Calculated properties

compound & space group & case & method & remark & result \\
\hline
MoWNi4Si6 & Pm & - & PET-OMat-S (machine-learned potential) & - & incompressibility 180 GPa \\
PtAl & - & (110) slab, thickness of about 9 Å, with substitution of the outermost Al by Ga & optB88-vdW & - & DOS within ~0.2 eV of E$_{F}$ 0.442 states/eV per atom \\
PtNiSi & No. 129 & - & MACE-MPA-0 (machine-learned potential) & - & V/N 12.9 Å³/atom \\
Cs$_{2}$K$_{2}$OsO$_{4}$ & No. 12 & - & SCAN+rVV10 & - & calculated largest gap near E$_{F}$ 1.267 eV; calculated HOMO-LUMO gap 0.928 eV \\
Ti$_{2}$GaC & No. 160 & - & HSE06 & - & incompressibility 153 GPa \\
Pt$_{3}$Pd(0001) slab & No. 194 & thickness t = 9.3 Å & HSE06 & - & electron work function 5.71 eV \\
Hf$_{2}$CrN$_{3}$(001) slab & No. 139 & thickness t = 6.6 Å & r2SCAN & - & total magnetic moment per atom 0.51 μB per atom \\
AgGaOS & P21/c & - & PBEsol & - & minimum interatomic distance 1.865 Å \\
Ba$_{6}$PtS$_{5}$ & No. 12 & - & HSE06 & - & calculated band gap 3.29 eV \\
Co$_{2}$Ni$_{3}$(110) slab & No. 139 & thickness t = 5.2 Å & HSE06 & doubtful: the run may have ended in a false, metastable or unconverged electronic or spin state & electron work function 4.44 eV \\
CaYAgCu & No. 216 & neutral Ca-on-Y antisite defect (Ca$_{\mathrm{Y}}$), 32-atom cell, chemical potentials of the pure elements & PBEsol & - & E$_{f}$ 0.10 eV \\
Sr$_{3}$Cu$_{2}$Fe$_{2}$As$_{4}$ & No. 164 & neutral Fe-on-Cu antisite defect (Fe$_{\mathrm{Cu}}$), 33-atom cell, chemical potentials of the pure elements & BEEF-vdW & doubtful: it includes the strain energy of another functional's geometry & E$_{f}$ 1.15 eV \\
NiAs-type TiS & - & - & HSE06 & - & DOS within ~0.4 eV of E$_{F}$ 0.374 states/eV per atom \\
GaAlS$_{2}$Se & No. 8 & Pb at the Al position (Pb$_{\mathrm{Al}}$), on 1 of 6 sublattice sites & B1WC & - & calculated largest gap near E$_{F}$ 1.445 eV; calculated HOMO-LUMO gap 0.629 eV; net spin magnetization integrated over the cell 0.979 μB; largest atomic spin magnetic moment 0.202 μB \\
SnBi$_{4}$S$_{7}$ & No. 164 & As at the S position (As$_{\mathrm{S}}$) (site 2 of 4), on 1 of 21 sublattice sites & optB86b-vdW & doubtful & net spin magnetization integrated over the cell 0.489 μB; largest atomic spin magnetic moment 0.094 μB \\
rhombohedral graphite (C) & R-3m & P substituting for C, 1 in 50 & r²SCAN+rVV10 & doubtful: a reported test of magnetic order or of stability may not show what is said of it & mean dopant–neighbour distance over the 3 closest atoms 1.698 Å \\